Formula; Symmetry; System; Method; Remark; Heat of solution of beryllium (references: bulk Be, N2) [eV]
TiN; Fm-3m; Be_{N} center; r2SCAN; not checked against measurements; 5.21